DFT results

We ran DFT-PBEsol on Rh3Si2 (P-3m1) (biaxial ε∥ = +3%, (10-10) plane) and found that its computed energy band gap is 0.00 eV.